Computed values

HSE06 on r2SCAN geometries gives an O atom (bonded to 1 Ga and 2 Zn at 1.82 to 1.94 Å) in InGaZnO4 quenched into the amorphous state at 3 K ps⁻¹ (pristine structure from quench run 7) (remark: such values missed their lab check; a learned potential made the glass) a quadrupole coupling C_Q of ¹⁷O of 5.48 MHz.